Calculated properties

## Fr₂CuVS₄ (space group Fddd)
r2SCAN+rVV10 results
volume per atom: 29.5 A^3/atom

## CsSrNbSe4 (space group P21/m)
r2SCAN+rVV10 results
volume per atom: 34.0 A^3/atom